Computed values

According to HSE06 on r2SCAN geometries, a Ga atom (bonded to 4 O; 3.93 Å from the defect) at interstitial H (charge -1; as H on metal; nearest metals Zn at 1.7 Å, Zn at 1.7 Å, Ga at 3.3 Å, Zn at 3.5 Å and In at 3.7 Å) in amorphous InGaZnO4 of low density (5.53 g/cm³) (remark: such values missed their lab check; a learned potential made the glass; usually not the lowest form at this charge) has a ⁷¹Ga NMR quadrupolar coupling parameter C_Q of 20.2 MHz.